First-principles data

Zr2TiAu4 (space group I4mm) by r2SCAN meta-GGA -> cell volume per atom 19 Å³/atom
Ho3S4 (space group I-43d) by r2SCAN meta-GGA -> density 7.35 g/cm^3, energy relative to competing phases 119 meV atom⁻¹, N(EF) 0.60 per eV per atom
tetragonal ScTaO4 (space group P-421m), (110) facet by r2SCAN meta-GGA -> surface energy 1.0 J m⁻²
orthorhombic RuRhIrZnGa2Ge2 (space group Pnn2) by r2SCAN meta-GGA -> magnetization M 0.0 μ_B/atom
rhombohedral Tl2SnSe2 (space group R-3m) by r2SCAN+rVV10 -> magnetization M 0.0 μ_B/atom
monoclinic Li2Ni3O5 (space group C2/m) by r2SCAN+U -> formation energy -1.4 eV/atom
orthorhombic SrBe(CN2)2 (space group Pnma) by r2SCAN+rVV10 -> cell volume per atom 13 Å³/atom
Zn2HfTiN4 (space group Pmn21) by HSE06 hybrid DFT -> lattice thermal conductivity along the most conductive direction at room temperature from the Boltzmann transport equation with HSE06 21.80 W/m·K
trigonal ThMg2Bi2 (space group P-3m1), (0001) facet by r2SCAN meta-GGA -> surface energy 0.4 J m⁻²
rhombohedral BiTiSe2 (space group R-3m) by r2SCAN+rVV10 -> B0 65 GPa
monoclinic NbWO5 (space group C2/c) by r2SCAN+U -> computed direct gap Eg^dir 1.32 eV
skutterudite EuFe4P12 by r2SCAN meta-GGA -> density 5.25 g/cm^3, energy relative to competing phases -12 meV atom⁻¹, atomisation energy per atom 4.14 eV/atom, N(EF) 0.22 per eV per atom
monoclinic LuYGaSbO7 (space group C2/c) by a photodiode's simulation (drift-diffusion, with HSE06's gap and AMSET on r2SCAN's bands) -> photodiode f_3dB 3.73 GHz, bandwidth-efficiency product (BEP) 3.69 GHz, saturation current density J_sat 276.0 A/cm², QE at 248 nm 99 %
tetragonal Y11Fe12C18 (space group I4/mmm) by r2SCAN meta-GGA -> density 6.18 g/cm^3, energy relative to competing phases 154 meV atom⁻¹, atomisation energy per atom 5.98 eV/atom, N(EF) 0.27 per eV per atom
orthorhombic ScTiTe (space group Pnma) by r2SCAN+rVV10 -> computed band-gap energy 0.0 eV
linzhiite (FeSi2) by r2SCAN meta-GGA -> B0 197 GPa [lab value: bulk modulus 182 GPa (α)]